Computed values

crystal & symmetry & functional & remark & onset of direct absorption at 1 per μm [eV] & calculated onset above band gap [eV] & onset of direct absorption at 10 per μm [eV] & direct absorption at 589 nm [per μm] & efficiency of an ideal solar cell 0.5 μm thick by direct absorption [%] \\
\hline
SrCa2PbCl8 & P2/m & r2SCAN+rVV10 shifted to the HSE06 gap & - & 5.53 & 0.14 & 5.59 & 0.00 & 0.0 \\
K5InMo4O16 & C2/c & r2SCAN shifted to the HSE06 gap & - & 5.23 & 0.18 & 5.72 & 0.00 & 0.0 \\
RbHBrF & Cm & r2SCAN+rVV10 shifted to the HSE06 gap & - & 6.00 & 0.11 & 6.82 & 0.00 & 0.0 \\
CaPbTi2O6 & Amm2 & r2SCAN shifted to the HSE06 gap & - & 4.07 & 0.36 & 4.55 & 0.00 & 0.1 \\
ordered Rb0.5K0.5NaSe & P4mm & r2SCAN+rVV10 shifted to the HSE06 gap & - & 3.06 & 0.07 & 3.99 & 0.00 & 3.8 \\
SrLa4Al4TiO15 & Pmma & r2SCAN shifted to the HSE06 gap & - & 4.21 & 0.47 & 5.21 & 0.00 & 0.0 \\
Mg(HF2)2 & Fddd & r2SCAN shifted to the HSE06 gap & - & 10.12 & 0.21 & 10.73 & 0.00 & 0.0 \\
V3O6(AsO4) & P-4m2 & r2SCAN+rVV10 shifted to the HSE06 gap & - & 3.16 & 0.13 & 3.98 & 0.00 & 3.1 \\
K3IF8 & I4/mmm & r2SCAN shifted to the HSE06 gap & - & 5.62 & 0.13 & 5.62 & 0.00 & 0.0 \\
SrCa2MnCl8 & P2/m & r2SCAN+U+rVV10 shifted to the HSE06 gap & - & 6.31 & 0.65 & 6.65 & 0.00 & 0.0 \\
Rb4PrAc3O8 & R-3m & r2SCAN shifted to the HSE06 gap & 4f levels left out & 4.57 & 0.24 & 5.12 & 0.00 & 0.0 \\
Gd2Ge2O7 & P1 & r2SCAN shifted to the HSE06 gap & - & 5.62 & 0.41 & 6.20 & 0.00 & 0.0 \\
K3ScSi2O7 & P63/mmc & r2SCAN shifted to the HSE06 gap & - & 6.39 & 1.14 & 6.63 & 0.00 & 0.0 \\
Cm3SbO7 & Cmcm & r2SCAN shifted to the HSE06 gap & - & 3.90 & 0.37 & 5.02 & 0.00 & 0.3 \\
RbPrCr2O8 & P-3m1 & r2SCAN shifted to the HSE06 gap & 4f levels left out & 4.17 & 0.07 & 4.23 & 0.00 & 0.0 \\
RbInThBr6 & P-31c & r2SCAN+rVV10 shifted to the HSE06 gap & - & 4.41 & 0.01 & 4.56 & 0.00 & 0.0 \\